Computed values

DFT-r2SCAN gives monoclinic V₅Se₈ (C2/m) a heat of formation of -0.98 eV atom⁻¹.
DFT-r2SCAN predicts that the hexagonal Ti₃InN₂ (101̄0) surface (P6₃/mmc) has an Ead (intact NH₃, r2SCAN) of -0.93 eV.